Simulation summary

Formula & Symmetry & Case & Functional & Remark & Atomic spin population (Voronoi partitioning) [electrons] \\
\hline
diamond cubic Si & Fd-3m & Au on Si's site next to In on Si's site, charge 0, spin 1, about C3v symmetry, nucleus: Si with 4 Si at 2.35 to 2.36 Å, 5.72 Å from the atom with the most spin, mean of 3 alike & DD-PBE0 on HSE06 geometries & the ground state is unsure & 0.021 \\
monoclinic HfO₂ & P2₁/c & nearest-neighbor S(O)–Si(Hf) pair, charge +1, spin 1/2, on the O site with 4 Hf at a mean 2.20 Å, about C1 symmetry, nucleus: Si with 4 O at 1.66 to 1.83 Å and 1 S at 2.18 Å, part of the defect, 2.18 Å from the atom with the most spin & PBEsol on HSE06 geometries & this charge is never the stable one & -0.004 \\
hexagonal La₂O₃ & P3̄m1 & nearest-neighbor Sr(La)–Va(O) pair, charge 0, spin 1/2, on the O site with 6 La at a mean 2.73 Å, about Cs symmetry, nucleus: La with 6 O at 2.30 to 2.71 Å, 4.12 Å from the atom with the most spin, mean of 2 alike & PBEsol on HSE06 geometries & - & 0.120 \\
alpha-quartz SiO2 & P3221 & S on O's site next to Zr on Si's site, charge +3, spin 1/2, about C1 symmetry, nucleus: Si with 3 O at 1.59 Å and 1 S at 2.34 Å, 2.34 Å from the atom with the most spin & PBEsol on HSE06 geometries & - & 0.002 \\